Calculated properties

crystal & case & theory & remark & lower limit of log10 of the uptake-rate ratio Ru(0001)/SiOCH at 150 °C & lower limit of log10 of the uptake-rate ratio Ru(0001)/SiOCH at 250 °C & lower limit of log10 of the uptake-rate ratio Ru(0001)/SiOCH at 350 °C & upper limit of log10 of the uptake rate on Ru(0001) over that on SiOCH at 150 °C & upper limit of log10 of the uptake rate on Ru(0001) over that on SiOCH at 250 °C & upper limit of log10 of the uptake rate on Ru(0001) over that on SiOCH at 350 °C \\
\hline
clean Ru(0001) vs. SiOCH modelled as methylated a-SiO$_2$ with 2.8 Si-CH$_3$/nm² and 1.4 OH/nm² & initial uptake of bis(ethylcyclopentadienyl)ruthenium after the inhibitor benzenethiol (100 Pa; a full layer wherever it stays), 10 Pa precursor partial pressure & transition-state theory on optB88-vdW//r2SCAN+rVV10 (no better than guessing on published processes) & r2SCAN+rVV10 missed its lab check on sticking probabilities; first steps on ideal surfaces, not a film's selectivity; one patch of a glass that a learned potential made; the limits are for a further step that takes 1 s or no time; the slab may have a lower form; this approach missed its lab check on selectivity; uptake on Ru(0001) is rough; uptake on SiOCH may be too high & -10.5 & -6.5 & -6.3 & -2.6 & -3.1 & -3.4 \\